DFT results

CaTa$_2$O$_6$ (calcium metatantalate) [P4/mmm, no. 123] was studied in DFT-r2SCAN, where its formation energy equals -3.3 eV/atom.

Within DFT-HSE06, Pd5NiGe4 [Pm] is found to have a theoretical band gap of 0.0 eV.

Ag3TlGa2S6 [I-4] was studied in DFT-PBEsol, where its elastic Debye temperature equals 224.8 K.

PbCdSTe [R3m, no. 160] (at 0.5 GPa) was studied in MACE-MPA-0 (machine-learned potential), where its volume equals 28 Å³/atom.